Simulation summary

With r2SCAN with HSE06 band edges, we obtain for FeAs/Ga2AsSb(001) (remark: this method failed its lab check) an electron barrier of 0.28 eV and a hole barrier of 0.13 eV.

With r2SCAN+rVV10, we obtain for Ir(111) on a RuO2(110) (rutile structure) substrate a work of separation of 2.09 J/m², a work of adhesion (at most twice the metal's surface energy) of 2.09 J/m², a contact angle of 106 degrees and a spacing of 1.66 Å.

Calculations on Fm-3m PbS(110) with a Fd-3m LaRu2(110) overlayer with r2SCAN+rVV10 (remark: this method failed a lab check: work of separation) yield a work of separation of 2.09 J/m².

With r2SCAN, we obtain for Cd on ZnS(110) an interface energy of 0.11 J/m².

With r2SCAN+rVV10, we obtain for Cm InGa3N4(010) [wurtzite (11-20)] with a P4/mmm FePt(100) overlayer (remark: this method failed a lab check: work of separation) a work of separation of 2.54 J/m².

With r2SCAN+rVV10, we obtain for single-layer PtTe2 on a graphite electrode a unrelaxed work of separation of 0.297 J/m², a spacing of 3.629 Å, a work function of the contact of 4.116 eV and a change of vacuum level on adding the sheet of 0.341 eV.

Calculations on R-3c LaAlO3(10-14) with a Fd-3m ZrW2(110) overlayer with r2SCAN+rVV10 (remark: this method failed a lab check: work of separation) yield a work of separation of 2.60 J/m².

Calculations on F-43m VFeSb(100) with a P63mc MoN(10-10) overlayer with r2SCAN+rVV10 (remark: this method failed a lab check: work of separation) yield a work of separation of 2.70 J/m².

With r2SCAN+rVV10, we obtain for Ag(111) on a Sr2TiO4(001) (K2NiF4 structure) substrate (remark: this method failed a lab check: a work of adhesion's change between two substrates) a work of separation of 0.71 J/m², a work of adhesion (at most twice the metal's surface energy) of 0.71 J/m² and a contact angle of 115 degrees.

Calculations on the a-Mg0.5Si0.5O0.91N0.39/GaN interface with r2SCAN with hybrid band edges (remark: a learned potential made the glass) yield a hole barrier of 0.317 eV.

With r2SCAN+rVV10, we obtain for C2/m In2Ge2O7(111) with a Cmcm Nb2B3(111) overlayer a shortest distance across of 1.43 Å and an interface dipole of -0.55 eV.

Calculations on R-3c AlF3(0001) with a Fm-3m Rh(111) overlayer with r2SCAN+rVV10 yield a shortest distance across of 2.12 Å and an interface dipole of -2.54 eV.

Calculations on NiAl(110) on Al-ended LiAlO2(101) (γ-LiAlO2 structure) with r2SCAN+rVV10 yield a spacing of 1.67 Å.

Calculations on Pnma GeSe(100) with an I4/mmm In(101) overlayer with r2SCAN+rVV10 (remark: this method failed a lab check: work of separation) yield a work of separation of 0.54 J/m².

With r2SCAN+rVV10 with HSE06 band edges, we obtain for P6/mmm ZrB2(0001) on top of P21 Te2O5(001) (remark: this method failed a lab check: a barrier's change between two metals on one substrate) an electron barrier of 1.16 eV and a hole barrier of 2.18 eV.

With r2SCAN+rVV10 with HSE06 band edges, we obtain for Fm-3m CeO2(111) on Pnma YCuS2(001) a valence offset (film less substrate) of -0.95 eV and a conduction offset (film less substrate) of -0.13 eV.

With r2SCAN+rVV10, we obtain for monolayer PbI2 on Al(111) a unrelaxed work of separation of 0.242 J/m², a spacing of 3.651 Å, a work function of the contact of 4.168 eV and a change of vacuum level on adding the sheet of -0.099 eV.

With r2SCAN+rVV10, we obtain for Ti(0001) on V-ended V3Si(001) (A15 structure) a work of separation of 4.38 J/m², a work of adhesion (at most twice the metal's surface energy) of 4.38 J/m², a contact angle of 35 degrees and a spacing of 1.46 Å.

Calculations on I-42d ZnGeP2(100) on P4/nmm WO3(001) with r2SCAN+rVV10 yield a work of separation of 0.53 J/m², a shortest distance across of 1.55 Å and an interface dipole of -1.87 eV.

With r2SCAN+rVV10 with HSE06 band edges, we obtain for Ni(001) on a LaPO4(010) (monazite structure) substrate an electron barrier of 3.82 eV.

Calculations on Pm-3m SrTiO3(110) with a Fd-3m ScNi2(110) overlayer with r2SCAN+rVV10 yield a shortest distance across of 1.94 Å and an interface dipole of 0.16 eV.

Calculations on Au(001) contact on GaAs(001) with Ga replaced by Mg at the interface (1.56×10¹⁴ cm⁻²) with HSE06 (remark: an idealized interface; the same calculation in r2SCAN failed its lab check on Si and Ge) yield an electron barrier of 1.01 eV and a hole barrier of 0.34 eV.

With r2SCAN+rVV10 with HSE06 band edges, we obtain for Fm-3m Co2MnGe(111) on top of F-43m BN(110) (remark: this method failed a lab check: a barrier's change between two metals on one substrate) an electron barrier of 2.96 eV and a hole barrier of 2.83 eV.

Calculations on R-3m RbDyO2(0001) with an I41/amd LuVO4(100) overlayer with r2SCAN+rVV10 yield a work of separation of 0.48 J/m², a shortest distance across of 2.99 Å and an interface dipole of 3.16 eV.